First-principles data

According to r2SCAN, Hg<sub>2</sub>P<sub>3</sub>Cl (110) in C2/c (P termination above Hg) has a mean in-plane tensile surface stress of 0.6 N/m.
At the HSE06 level, the (001) surface of BaBi6O4(PO4)4 in P-1 (ending in Bi over O, from the bulk band edges) shows an E<sub>vac</sub> − E<sub>CBM</sub> of 1.82 eV.
At the r2SCAN with HSE06 band edges level, Ba vacancy in Ba3SrO4 in Cmmm (site 2a at 0 0 0, in the growth that favours it most) (remark: further charges may be stable) shows a formation energy (E<sub>F</sub> = E<sub>g</sub>/2) of -0.30 eV.
At the r2SCAN+rVV10 level, Ba6AuN2 in C2/m shows a Ba–N nearest-neighbor distance of 2.70 Å and a Ba–Au nearest-neighbor distance of 3.15 Å.
At the HSE06 level, Al<sub>Sn</sub> in ZnSnSbAs in Cc shows a transition level ε(0/1-) measured from the VBM of 0.01 eV and a transition level ε(0/1-) measured down from the CBM of 0.50 eV.
At the r2SCAN with HSE06 band edges level, Li<sub>Ca</sub> in CaP<sub>4</sub>O<sub>11</sub> in Cmce (remark: further charges may be stable) shows an emission linewidth at room temperature for electron capture by the 0 charge state of 0.94 eV.
At the r2SCAN+rVV10 with HSE06 band edges level, V<sub>S</sub> in InSbS in C2/m (in the growth regime where the defect forms most readily) shows a formation energy (E<sub>F</sub> = E<sub>g</sub>/2) of 1.55 eV.
According to r2SCAN+rVV10 with HSE06 band edges, S on Se's site in Cd2ZnSe2S in Cmc21 (in the growth that favours it most) has a formation energy (charge 0, Fermi level at VBM) of 0.04 eV.
According to r2SCAN+rVV10 with HSE06 band edges, V<sub>Bi</sub> in CaAgBi intermetallic in P6<sub>3</sub>mc (in the growth regime where the defect forms most readily) (remark: further charges may be stable) has a formation energy (charge +1, Fermi level at VBM) of 2.36 eV, a formation energy (charge 0, Fermi level at VBM) of 2.30 eV and a formation energy (charge -1, Fermi level at VBM) of 2.44 eV.
According to r2SCAN, the Sc<sub>Al</sub>–Si<sub>Al</sub> pair in w-aluminium nitride has a lowest energy found relative to the nearest-neighbour configuration for defects 4.37 Å apart in charge state +1 of 0.10 eV.
At the r2SCAN with HSE06 band edges level, N<sub>i</sub> in Mg<sub>4</sub>TiN<sub>4</sub> (magnesium titanium nitride) in P-1 (remark: further charges may be stable) shows a zero-phonon line (ZPL) for electron capture at q = +1 of 1.67 eV, a d<sub>FC</sub> (electron capture, initial charge state +1) of 0.81 eV, a PL peak position for radiative electron capture by the +1 charge state of 0.86 eV and an emission linewidth at room temperature for electron capture by the +1 charge state of 0.69 eV.
According to r2SCAN+rVV10, ordered Bi<sub>2</sub>Se<sub>0.5</sub>S<sub>2.5</sub> in C2/m has a Bi–S nearest-neighbor distance of 2.57 Å and a Bi–Se nearest-neighbor distance of 2.99 Å.